{"formula": "layered monoclinic GeSe₂", "xc": "HSE06+D3", "volume per atom [Å^3/atom]": 27.7}
{"formula": "Ba₂GeS₄", "sg": "Pnma", "xc": "DFT-r2SCAN", "bulk modulus K [GPa]": 35}
{"formula": "Na₂B₂Se₇", "sg": "C2/c", "xc": "DFT-r2SCAN", "calculated band-gap energy [eV]": 1.84}
{"formula": "NbZn5", "sg": "Cmmm", "xc": "DFT-r2SCAN", "bulk modulus K [GPa]": 118}
{"formula": "PbSnTe₂", "sg": "P4/mmm", "case": "interstitial Ag atom", "xc": "a hydrogen-like model (on r²SCAN+rVV10's band mass)", "remark": "a hydrogen-like estimate", "donor level below the CBM [eV]": 0.00, "deepest defect level measured from the nearest band edge [eV]": 0.00}
{"formula": "Li₃PdAu₄", "sg": "P4/mmm", "xc": "DFT-r2SCAN", "formation energy from the elements [eV atom⁻¹]": -0.43}
{"formula": "Y3ScO6", "sg": "Ia-3", "xc": "DFT-HSE06", "calculated minimum vertical gap between the valence and conduction bands [eV]": 5.38}
{"formula": "Ba₂HfTiO₆", "sg": "Fm-3m", "xc": "DFT-HSE06", "calculated minimum vertical gap between the valence and conduction bands [eV]": 3.99, "calculated band gap with SOC [eV]": 3.96, "observed": "BaHf0.5Ti0.5O3 (alloy, amorphous): optical gap 4.6 eV (film, direct allowed transition fit, spectroscopic ellipsometry)"}
{"formula": "LuZn3N3", "sg": "P63/mmc", "xc": "DFT-HSE06", "calculated minimum vertical gap between the valence and conduction bands [eV]": 1.70}
{"formula": "NaTi2O4", "sg": "Pnma", "xc": "DFT-r2SCAN", "remark": "the magnetic order is undecided", "maximum magnetic moment on an individual atom [μ_B]": 0.36, "μ_0M_s [T]": 0.16, "absolute value of the spin polarization at EF [%]": 100, "energetic preference for ferromagnetism over the lowest-lying alternative ordering [meV per magnetic atom]": 3}
{"formula": "ZrNi₄In", "sg": "F-43m", "case": "(100) surface plane", "xc": "RPBE", "remark": "on (100), N next to Zr, H to Ni and Zr", "DFT-RPBE NH₃ dissociation barrier relative to the adsorbed molecule [eV]": 0.79, "NH₃ dissociation TS energy (RPBE) [eV]": -0.104}
{"formula": "Ca₂BiScO₆", "sg": "P2₁/c", "xc": "DFT-HSE06", "magnetic moment [μB per atom]": 0.00}
{"formula": "BaCa₃Ti₄O₁₂", "sg": "P4/mmm", "xc": "r²SCAN+U", "formation energy from the elements [eV atom⁻¹]": -3.39}
{"formula": "Rb₂TeO₃", "sg": "C2/m", "xc": "DD-r²SCANH with spin-orbit coupling", "DD-r²SCANH direct–fundamental gap difference Eg,dir − Eg [eV]": 0.14}
{"formula": "Mn3N4", "sg": "Pnma", "case": "(121) surface", "xc": "DFT-r2SCAN", "Ead (intact CO₂, r2SCAN) [eV]": -0.42}
{"formula": "body-centered cubic La", "case": "(001) surface plane", "xc": "DFT-r2SCAN", "vacuum work function [eV]": 2.58, "observed": "La (α, hexagonal, P63/mmc): work function 3.5 eV"}
{"formula": "ThBi", "sg": "Pm-3m", "xc": "r²SCAN+rVV10", "formation energy from the elements [eV atom⁻¹]": -0.68}
{"formula": "BiAlO₃", "sg": "Pcca", "case": "neutral vacant O site, oxygen chemical potential at its upper limit", "xc": "r²SCAN+rVV10", "defect formation energy [eV]": 4.85}
{"formula": "HgIn₂S₄", "sg": "Fd-3m", "xc": "DD-RSH-CAM with spin-orbit coupling", "offset of the lowest direct gap above the band gap calculated with DD-RSH-CAM [eV]": 0.22}
{"formula": "Co2NbGa", "sg": "Fm-3m", "xc": "DFT-r2SCAN", "shear modulus G [GPa]": 100, "Young's modulus (Y) [GPa]": 257}
{"formula": "Ti₂CuGa", "sg": "P4/mmm", "xc": "DFT-r2SCAN", "shear modulus G [GPa]": 66, "Young's modulus (Y) [GPa]": 169}
{"formula": "CuPt-ordered GaAs₀.₅P₀.₅", "sg": "R3m", "xc": "r²SCAN+rVV10", "volumetric mass density [g/cm^3]": 4.79, "formation energy with respect to competing phases [meV/atom]": 10, "cohesive energy per atom [eV atom⁻¹]": 3.64}
{"formula": "CeZr₃O₈", "sg": "I-42m", "xc": "DFT-r2SCAN", "magnetic moment [μB per atom]": 0.00}
{"formula": "Ce₃PI₃", "sg": "I4₁32", "xc": "DFT-r2SCAN", "volume per atom [Å^3/atom]": 34.4}
{"formula": "PrTiN₂", "sg": "R-3m", "case": "(10-14) surface plane", "xc": "DFT-r2SCAN", "remark": "on (10−14), N next to Pr, H to N", "adsorption energy ΔE_ads of NH₃ dissociated into neighboring fragments, calculated with r2SCAN [eV]": -1.71}
{"formula": "rhombohedral MoB₂", "xc": "DFT-r2SCAN", "shear modulus G [GPa]": 237, "Young's modulus (Y) [GPa]": 567, "observed": "MoB2 (phase not stated): Young's modulus 569 GPa"}
{"formula": "AgCuIn₂Te₂Se₂", "sg": "C2", "xc": "HSE06 with spin-orbit coupling where it matters, at 300 K", "valence-band DOS effective mass md* from HSE06 [m_0]": 0.42}
{"formula": "rock-salt PbPo", "xc": "DFT-HSE06", "calculated minimum vertical gap between the valence and conduction bands [eV]": 0.70, "calculated band gap with SOC [eV]": 0.00}
{"formula": "Rb₄HfSe₄", "sg": "P4₂/nmc", "case": "neutral vacant Se site", "xc": "r²SCAN+rVV10", "ΔM_tot per vacancy [μ_B]": 0.00}
{"formula": "In8Ir(PF6)7F6", "sg": "P-1", "case": "no spin", "xc": "DFT-r2SCAN", "volume per atom [Å^3/atom]": 14.7}
{"formula": "FeB-type ZrGe", "case": "(211) surface plane", "xc": "DFT-r2SCAN", "surface formation energy [J/m2]": 1.49}
{"formula": "AgInMo2O8", "sg": "C2", "xc": "DFT-HSE06", "lowest energy change on exchanging the positions of two dissimilar atoms [eV]": -0.96}